Crystal  System  Method  Remark  ²H quadrupole coupling constant C_Q [MHz]  Electric field gradient asymmetry parameter
amorphous multicomponent oxide with In, Ga and Zn cations in a mole ratio of 3:1:2  H atom (neighbours In at 1.78 Å (which has 5 O), In at 1.96 Å (5 O); nearest O at 2.35 and 2.43 Å) at interstitial H (charge -1; as H on metal; nearest metals In at 1.8 Å, In at 2.0 Å, In at 2.8 Å, In at 3.0 Å and In at 3.4 Å)  r2SCAN  such values missed their lab check, which had only other elements; a learned potential made the glass; usually not the lowest form at this charge; includes a lasting rearrangement of the glass  0.072  0.17
amorphous multicomponent oxide with In, Ga and Zn cations in a mole ratio of 1:1:2  H atom (of a hydroxyl; nearest O at 0.988 and 1.74 Å; its O has Zn at 1.92 Å (which has 4 O), Zn at 2.01 Å (4 O), In at 2.45 Å (6 O)) at interstitial H (charge +1; as a hydroxyl; nearest metals Zn at 2.3 Å, Zn at 2.5 Å, Ga at 2.5 Å, In at 2.9 Å and Ga at 3.0 Å)  LAK on r2SCAN geometries  such values missed their lab check, which had only other elements; a learned potential made the glass  0.222  0.03
a-InGaZnO<sub>4</sub> (low density, 5.24 g/cc)  H atom (neighbours Ga at 1.65 Å (which has 3 O), Ga at 1.84 Å (3 O); nearest O at 2.72 and 2.81 Å) at an O vacancy holding one H (charge +1; as H on metal; the missing O was bonded to 2 Ga and 1 Zn; nearest metals Ga at 1.7 Å, Ga at 1.8 Å, Zn at 3.4 Å, Ga at 3.9 Å and In at 3.9 Å)  r2SCAN  such values missed their lab check, which had only other elements; a learned potential made the glass  0.082  0.09
amorphous In-Ga-Zn oxide (In:Ga:Zn = 5:1:6)  H atom (neighbours In at 1.89 Å (which has 5 O), In at 2.00 Å (5 O), In at 2.18 Å (5 O); nearest O at 2.51 and 2.53 Å) at interstitial H (charge -1; as H on metal; nearest metals In at 1.9 Å, In at 2.0 Å, In at 2.2 Å, Zn at 2.9 Å and In at 3.5 Å)  HSE06 on r2SCAN geometries  such values missed their lab check, which had only other elements; a learned potential made the glass; usually not the lowest form at this charge; includes a lasting rearrangement of the glass  0.050  0.65
amorphous In-Ga-Zn oxide (In:Ga:Zn = 4:2:3)  H atom (neighbours Ga at 1.57 Å (which has 3 O), Zn at 2.13 Å (3 O); nearest O at 2.52 and 2.53 Å) at an O vacancy holding one H (charge -1; as H on metal; the missing O was bonded to 1 In, 1 Ga and 1 Zn; nearest metals Zn at 1.8 Å, In at 1.8 Å, In at 2.8 Å, In at 2.9 Å and Ga at 3.1 Å)  HSE06 on r2SCAN geometries  such values missed their lab check, which had only other elements; a learned potential made the glass; metals trap two of the electrons, and in HSE06 such forms are almost never as stable as charge +1  0.073  0.12
amorphous multicomponent oxide with In, Ga and Zn cations in a mole ratio of 1:3:6  H atom (neighbours Ga at 1.71 Å (which has 4 O), Zn at 1.77 Å (4 O); nearest O at 2.35 and 2.41 Å) at interstitial H (charge -1; as H on metal; nearest metals Ga at 1.7 Å, Zn at 1.8 Å, Ga at 2.2 Å, Ga at 2.6 Å and In at 3.5 Å)  LAK on r2SCAN geometries  such values missed their lab check, which had only other elements; a learned potential made the glass; usually not the lowest form at this charge  0.056  0.24
amorphous multicomponent oxide with In, Ga and Zn cations in a mole ratio of 2:1:1  H atom (of a hydroxyl; nearest O at 0.976 and 1.93 Å; its O has In at 2.07 Å (which has 5 O), Zn at 2.15 Å (4 O)) at an O vacancy holding two H (charge +2; as one H on metal and a hydroxyl; the missing O was bonded to 2 In and 2 Zn; nearest metals Zn at 1.9 Å, In at 2.2 Å, In at 2.2 Å, Zn at 2.6 Å and Zn at 3.5 Å)  HSE06 on r2SCAN geometries  such values missed their lab check, which had only other elements; a learned potential made the glass  0.261  0.07
amorphous multicomponent oxide with In, Ga and Zn cations in a mole ratio of 10:1:1  H atom (neighbours In at 1.87 Å (which has 5 O), In at 2.19 Å (5 O); nearest O at 2.41 and 2.63 Å) at interstitial H (charge -1; as H on metal; nearest metals In at 1.9 Å, In at 2.2 Å, In at 2.6 Å, In at 3.2 Å and In at 3.3 Å)  LAK on r2SCAN geometries  such values missed their lab check, which had only other elements; a learned potential made the glass; usually not the lowest form at this charge  0.035  0.31